## bare W(110) slab, isopropoxodimethylaluminium adsorbed, supercell area of 1.13 nm²
transition-state theory on r2SCAN+rVV10 results
Arrhenius activation energy of molecular desorption at 250 °C: 2.95 eV
log10 of the pre-exponential factor for molecular desorption in s⁻¹ at 250 °C: 20.0
log10 of the molecular desorption rate constant in s⁻¹ at 150 °C: -15.2
log10 of the molecular desorption rate constant in s⁻¹ at 250 °C: -8.4
log10 of the molecular desorption rate constant in s⁻¹ at 350 °C: -3.9
log10 of the molecular desorption rate constant in s⁻¹ at 450 °C: -0.6

## a-Ta2O5 with an OH site density of 4.7 sites/nm², bis(ethylcyclopentadienyl)ruthenium adsorbed on a full inhibitor layer of aniline (bound by aniline + OH* → C6H6N* + H2O; 3.9 per nm²), less one molecule per cell,, supercell area of 1.27 nm²
transition-state theory on rev-vdW-DF2//r2SCAN+rVV10 results
remark: not checked against measurements; crowded by its periodic images; one patch of a glass that a learned potential made; the slab has a lower form; with estimated vibrations
Arrhenius activation energy of molecular desorption at 250 °C: 0.55 eV
log10 of the molecular desorption rate constant in s⁻¹ at 150 °C: 11.7
log10 of the molecular desorption rate constant in s⁻¹ at 250 °C: 13.0

## amorphous SiO2 with 4.1 OH per nm², tricarbonyl(2,3-dimethylbutadiene)ruthenium adsorbed on a full inhibitor layer of butylphosphonic acid (bound by BuPO3H2 + OH* → PC4H10O3* + H2O; 3.4 per nm²), less one molecule per cell,, 1.45 nm² cell
transition-state theory on HSE06-D3(BJ)//r2SCAN+rVV10 results
remark: not checked against measurements; one patch of a glass that a learned potential made; the slab has a lower form; with estimated vibrations
Arrhenius activation energy of molecular desorption at 250 °C: 0.73 eV
log10 of the molecular desorption rate constant in s⁻¹ at 150 °C: 9.7
log10 of the molecular desorption rate constant in s⁻¹ at 250 °C: 11.4
log10 of the molecular desorption rate constant in s⁻¹ at 350 °C: 12.5

## clean TiN(100) surface, MoCl5 adsorbed on a full inhibitor layer of 3-hexyne (bound by hexyne → C6H9* + ½ H2; 2.8 per nm²), supercell area of 1.78 nm²
transition-state theory on optB88-vdW//r2SCAN+rVV10 results
remark: not checked against measurements; with estimated vibrations
Arrhenius activation energy of molecular desorption at 400 °C: 2.21 eV
log10 of the molecular desorption rate constant in s⁻¹ at 250 °C: -2.1
log10 of the molecular desorption rate constant in s⁻¹ at 400 °C: 2.7
log10 of the molecular desorption rate constant in s⁻¹ at 550 °C: 5.7

## bare Mo(110) slab, MoO2Cl2 adsorbed on a full inhibitor layer of ethanol (bound by EtOH → C2H5O* + ½ H2; 5.9 per nm²), less one molecule per cell,, supercell area of 1.54 nm²
transition-state theory on r2SCAN+rVV10 results
remark: not checked against measurements; the reference layer relaxed to a lower form; with estimated vibrations
Arrhenius activation energy of molecular desorption at 400 °C: 4.36 eV
log10 of the pre-exponential factor for molecular desorption in s⁻¹ at 400 °C: 18.2
log10 of the molecular desorption rate constant in s⁻¹ at 250 °C: -23.9
log10 of the molecular desorption rate constant in s⁻¹ at 400 °C: -14.5
log10 of the molecular desorption rate constant in s⁻¹ at 550 °C: -8.6

## non-crystalline RuO2 skin on Ru(0001) carrying 3.8 OH groups per nm² (native oxide of ruthenium, modelled), tricarbonyl(trimethylenemethane)ruthenium adsorbed on a full inhibitor layer of acetic acid (bound by AcOH + OH* → C2H3O2* + H2O; 3.8 per nm²), less one molecule per cell,, supercell area of 1.57 nm²
transition-state theory on r2SCAN+rVV10 results
remark: not checked against measurements; one patch of a glass that a learned potential made; the reference layer relaxed to a lower form; with estimated vibrations
Arrhenius activation energy of molecular desorption at 250 °C: 0.71 eV
log10 of the pre-exponential factor for molecular desorption in s⁻¹ at 250 °C: 17.6
log10 of the molecular desorption rate constant in s⁻¹ at 150 °C: 9.1
log10 of the molecular desorption rate constant in s⁻¹ at 250 °C: 10.7
log10 of the molecular desorption rate constant in s⁻¹ at 350 °C: 11.8

## bare Ru(0001) slab, trichloro(cyclopentadienyl)hafnium adsorbed on a full inhibitor layer of bis(dimethylamino)dimethylsilane (bound by SiMe2(NMe2)2 → SiC6H17N2* + ½ H2; 1.9 per nm²), less one molecule per cell,, supercell area of 1.57 nm²
transition-state theory on r2SCAN+rVV10 results
remark: not checked against measurements; with estimated vibrations
Arrhenius activation energy of molecular desorption at 250 °C: 2.45 eV
log10 of the pre-exponential factor for molecular desorption in s⁻¹ at 250 °C: 19.1
log10 of the molecular desorption rate constant in s⁻¹ at 150 °C: -10.1
log10 of the molecular desorption rate constant in s⁻¹ at 250 °C: -4.5
log10 of the molecular desorption rate constant in s⁻¹ at 350 °C: -0.7

## amorphous Si3N4 with 4.3×10¹⁴ cm⁻² NH2 and 4.3×10¹⁴ cm⁻² NH, tetrakis(dimethylamido)hafnium adsorbed on a full inhibitor layer of hexafluoroacetylacetone (enol) (bound by Hhfac + NH2* → C5HO2F6* + NH3; 1.7 per nm²), less one molecule per cell,, supercell area of 1.16 nm²
transition-state theory on HSE06-D3(BJ)//r2SCAN+rVV10 results
remark: not checked against measurements; one patch of a glass that a learned potential made; the slab has a lower form; with estimated vibrations
Arrhenius activation energy of molecular desorption at 250 °C: 0.94 eV
log10 of the molecular desorption rate constant in s⁻¹ at 150 °C: 7.8
log10 of the molecular desorption rate constant in s⁻¹ at 250 °C: 10.0
log10 of the molecular desorption rate constant in s⁻¹ at 350 °C: 11.4

## hydroxylated monoclinic ZrO2(-111), with 4.5 bridging OH per nm², bis(ethylcyclopentadienyl)ruthenium adsorbed on a full inhibitor layer of butylphosphonic acid (bound by BuPO3H2 + OH* → PC4H10O3* + H2O; 4.5 per nm²), less one molecule per cell,, 1.33 nm² cell
transition-state theory on r2SCAN+rVV10 results
remark: not checked against measurements; the reference layer relaxed to a lower form; with estimated vibrations
Arrhenius activation energy of molecular desorption at 250 °C: 0.85 eV
log10 of the pre-exponential factor for molecular desorption in s⁻¹ at 250 °C: 18.2
log10 of the molecular desorption rate constant in s⁻¹ at 150 °C: 8.0
log10 of the molecular desorption rate constant in s⁻¹ at 250 °C: 10.0
log10 of the molecular desorption rate constant in s⁻¹ at 350 °C: 11.3

## a-Al2O3 with an OH site density of 7.2 sites/nm², SnCl4 adsorbed, supercell area of 1.11 nm²
transition-state theory on optB88-vdW//r2SCAN+rVV10 results
remark: not checked against measurements; one patch of a glass that a learned potential made; the slab has a lower form
Arrhenius activation energy of molecular desorption at 250 °C: 1.38 eV
log10 of the molecular desorption rate constant in s⁻¹ at 150 °C: 1.3
log10 of the molecular desorption rate constant in s⁻¹ at 250 °C: 4.4
log10 of the molecular desorption rate constant in s⁻¹ at 350 °C: 6.6
log10 of the molecular desorption rate constant in s⁻¹ at 450 °C: 8.1

## a-HfO2 with an OH site density of 6.7 sites/nm², (cyclopentadienyl)tris(dimethylamido)hafnium adsorbed on a full inhibitor layer of HCOOH (bound by HCOOH + OH* → CHO2* + H2O; 6.7 per nm²), supercell area of 1.19 nm²
transition-state theory on r2SCAN+rVV10 results
remark: not checked against measurements; one patch of a glass that a learned potential made; with estimated vibrations
Arrhenius activation energy of molecular desorption at 250 °C: 0.94 eV
log10 of the pre-exponential factor for molecular desorption in s⁻¹ at 250 °C: 19.1
log10 of the molecular desorption rate constant in s⁻¹ at 150 °C: 7.9
log10 of the molecular desorption rate constant in s⁻¹ at 250 °C: 10.1
log10 of the molecular desorption rate constant in s⁻¹ at 350 °C: 11.5

## wurtzite CoO(0001) with 5.7 bridging OH per nm² (a model of cobalt's native oxide), pyridine adsorbed, 1.40 nm² cell
transition-state theory on rev-vdW-DF2//r2SCAN+rVV10 results
remark: not checked against measurements; includes a rearrangement of the surface; this method nearly closes the oxide's gap
Arrhenius activation energy of molecular desorption at 250 °C: 0.96 eV
log10 of the molecular desorption rate constant in s⁻¹ at 150 °C: 5.4
log10 of the molecular desorption rate constant in s⁻¹ at 250 °C: 7.6
log10 of the molecular desorption rate constant in s⁻¹ at 350 °C: 9.0
log10 of the molecular desorption rate constant in s⁻¹ at 450 °C: 10.1

## amorphous WO3, OH coverage 4.1 nm⁻² (native WOx model), MoOF4 adsorbed, supercell area of 1.46 nm²
transition-state theory on r2SCAN+rVV10 results
remark: not checked against measurements; one patch of a glass that a learned potential made
Arrhenius activation energy of molecular desorption at 250 °C: 0.92 eV
log10 of the pre-exponential factor for molecular desorption in s⁻¹ at 250 °C: 17.1
log10 of the molecular desorption rate constant in s⁻¹ at 150 °C: 6.1
log10 of the molecular desorption rate constant in s⁻¹ at 250 °C: 8.2
log10 of the molecular desorption rate constant in s⁻¹ at 350 °C: 9.6
log10 of the molecular desorption rate constant in s⁻¹ at 450 °C: 10.6

## bare (010) surface plane of NiSi (Pnma indexing, shortest cell edge along b), HfCl4 adsorbed on a full inhibitor layer of butanethiol (bound by BuSH → C4H9S* + H*; 4.4 per nm²), less one molecule per cell,, supercell area of 1.13 nm²
transition-state theory on r2SCAN+rVV10 results
remark: not checked against measurements; the reference layer relaxed to a lower form; the slab has a lower form; with estimated vibrations
Arrhenius activation energy of molecular desorption at 250 °C: 1.33 eV
log10 of the pre-exponential factor for molecular desorption in s⁻¹ at 250 °C: 18.0
log10 of the molecular desorption rate constant in s⁻¹ at 150 °C: 2.1
log10 of the molecular desorption rate constant in s⁻¹ at 250 °C: 5.2
log10 of the molecular desorption rate constant in s⁻¹ at 350 °C: 7.2

## bare Cu(111), MoO2Cl2 adsorbed on a full inhibitor layer of 3-hexyne (bound by hexyne → C6H9* + ½ H2; 2.7 per nm²), less one molecule per cell,, 1.48 nm² cell
transition-state theory on r2SCAN+rVV10 results
remark: not checked against measurements; with estimated vibrations
Arrhenius activation energy of molecular desorption at 400 °C: 1.64 eV
log10 of the pre-exponential factor for molecular desorption in s⁻¹ at 400 °C: 17.4
log10 of the molecular desorption rate constant in s⁻¹ at 250 °C: 1.6
log10 of the molecular desorption rate constant in s⁻¹ at 400 °C: 5.2
log10 of the molecular desorption rate constant in s⁻¹ at 550 °C: 7.4

## AlN(0001), with NH2 on three in four of the top Al atoms and NH3 on the rest, tris(acetylacetonato)ruthenium adsorbed, 1.00 nm² cell
transition-state theory on r2SCAN+rVV10 results
remark: not checked against measurements; crowded by its periodic images; the polar slab has an unscreened field
Arrhenius activation energy of molecular desorption at 250 °C: 0.79 eV
log10 of the pre-exponential factor for molecular desorption in s⁻¹ at 250 °C: 20.4
log10 of the molecular desorption rate constant in s⁻¹ at 150 °C: 11.1
log10 of the molecular desorption rate constant in s⁻¹ at 250 °C: 12.9